Compound & Space group & Case & Method & Average DOS within approximately ±0.2 eV of the Fermi level [states/eV per atom] & Average band velocity magnitude at E$_F$ [10⁵ m/s] & Strain energy per atom [meV per atom] & Average in-plane stress (tensile positive) [GPa] \\
\hline
TiRh & P4/mmm & +2% biaxial strain in the (001) plane, other dimensions held & DFT-PBEsol & 1.292 & 3.459 & 14.23 & 7.926 \\